Computed values

Formula, Space group, System, Method, Remark, Result
the reaction CH3CHO* → CH3CO* + H* on Al/Ru-terminated RuAl(110), -, -, RPBE//rev-vdW-DF2, not checked against measurements, reaction energy (each species adsorbed separately) -0.59 eV
wurtzite gallium nitride, -, "boron incorporated on the gallium sublattice paired with indium incorporated on the gallium sublattice, charge +1, spin 1/2, about C1 symmetry, nucleus: In with 4 N at 2.09 to 2.16 Å, part of the defect, 3.83 Å from the atom with the most spin", DD-PBE0 on HSE06 geometries, -, quadrupole coupling eQVzz/h of ¹¹⁵In 88.3 MHz; net spin on the atom (in its Voronoi cell) 0.000 electrons
β-silicon carbide, -, "iridium incorporated on the silicon sublattice, N↑ − N↓ equivalent to 0 μB at q = +1 and 1 μB at q = 0", HISS, "the carrier changes its orbital on the way; from an extrapolated curve; such barriers missed their lab check, and real ones can be far lower", classical capture barrier from the configuration-coordinate curves (electron capture at charge +1) 0.06 eV
formation of [Ir(C6H5N3)(OH)(H2O)4]²⁺ from [Ir(H2O)6]³⁺ and C6H4N3⁻ in aqueous solution with release of H2O, -, "ligand, in any protonation state: benzotriazole", ωB97M-V/SMD//B3LYP-D4 with no outer waters, this method missed its lab check; the method's mean absolute error on like measurements is 9.3 log units, log10 of the binding constant at 25 °C 23.9; standard Gibbs energy of reaction at 25 °C -136.6 kJ/mol
homogeneous gas reaction in which NbH3F2 and AlH3 swap ligands to yield NbH4F and AlH2F, -, -, collision-limit rate theory on CCSD(T)//ωB97X-D3(BJ), "not checked against measurements; no saddle was found, and the real rate may be far lower; the pair may be trapped as a complex", "log10 of an upper bound on the rate constant in cm³ molecule⁻¹ s⁻¹ (100 °C, high-pressure limit) -13.9; log10 of an upper bound on the rate constant in cm³ molecule⁻¹ s⁻¹ (200 °C, high-pressure limit) -12.7; log10 of an upper bound on the rate constant in cm³ molecule⁻¹ s⁻¹ (300 °C, high-pressure limit) -11.8; log10 of an upper bound on the rate constant in cm³ molecule⁻¹ s⁻¹ (400 °C, high-pressure limit) -11.2"
"aminated monoclinic HfO2(001) (bridging NH2: 3.8 nm⁻², bridging OH: 3.8 nm⁻²)", -, "surface Hf atom (bonded to 5 O and N, and to O of the adsorbate; 1.2 Å below the adsorbate-free surface's top heavy atom) beside reacted hexafluoroacetylacetone (enol) (split into C5HF6O2 (on Hf) and H (on O)), 0.95 nm⁻² coverage", PBEsol ΔSCF on r2SCAN+rVV10 geometries, "its lab check passed, but had no case like this; the surface is metastable, as it has a lower form; other products may be lower; less sure for a transition metal in a compound", core-level Hf 4f7/2 binding-energy shift (relative to the substrate's own line) 0.23 eV
zinc-blende SiGe, F-43m, "Ni on Si's site, an ordered alloy, charge -2, spin 1, about C3v symmetry, nucleus: Si with 4 Ge at 2.38 to 2.41 Å, 4.02 Å from the atom with the most spin, mean of 3 alike", HSE06, "rough, as it's sensitive to the k-mesh; the isotropic part lacks core polarization", isotropic ²⁹Si hyperfine coupling a 4.49 MHz; axial ²⁹Si hyperfine coupling b (A∥ = a + 2b) 0.16 MHz
bare (110)-oriented molybdenum surface, -, "Si atom (bonded to 4 Mo of the surface) of reacted SiI4 (split into Si (on Mo) and 4 × I (on Mo)), 0.89 nm⁻² coverage", RPBE ΔSCF on r2SCAN+rVV10 geometries, not checked against measurements; other products may be lower, "core-level Si 2p3/2 binding-energy shift (relative to Si bonded to 4 I in gaseous SiI4, after adding the adsorbate-free surface's work function) -5.79 eV"
solid W(C9H14N2)(CO)5 (C9H14N2 has SMILES C=CCN1[C-]=[N+](CC=C)CC1), -, "molecular crystal, sp. gr. P21/c, Z(primitive) = 4", rev-vdW-DF2, -, mean W-C bond length 2.075 Å; shortest intermolecular O-H contact 2.47 Å; shortest intermolecular C-H contact 2.81 Å; shortest intermolecular O-C contact 3.11 Å
"SiH2I2(ads) → SiHI2(ads) + H(ads) on CoSi2(111) (Si termination, I precoverage 6.3 nm⁻²)", -, slab area 1.12 × 10⁻¹⁴ cm² per cell, RPBE//rev-vdW-DF2, the layer has a lower arrangement that the search missed, energy of the transition state relative to the gas-phase reactant 1.82 eV
amorphous Ga-Zn oxide (Ga:Zn = 1:1), -, "O atom (bonded to 2 Ga and 2 Zn; 3.09 Å from the defect) at an O vacancy (charge +2; the missing O was bonded to 2 Ga and 1 Zn; nearest metals Ga at 1.9 Å, Zn at 2.0 Å, Ga at 2.7 Å, Ga at 3.3 Å and Zn at 3.4 Å)", HSE06 on r2SCAN geometries, such values missed their lab check; a learned potential made the glass, quadrupole coupling C_Q of ¹⁷O -2.30 MHz
F-terminated α-quartz SiO2(0001) (9.7 F/nm²), -, "etch step (*O)2SiF2 + HF(g) + H2O(g) → (*O)SiF3 + *OH + H2O(g) (HF breaking the Si-O back bond, with H2O as the proton's relay), simulation box with 1.44 nm² in-plane area", r2SCAN+rVV10, not checked against measurements, "co-adsorption energy of both molecules before reaction (negative if bound) -0.87 eV; reaction energy (from the separated reactants to the separated products, at the best site found) -0.44 eV; reaction energy (from the separated reactants to the adsorbed products, before desorption) -0.72 eV"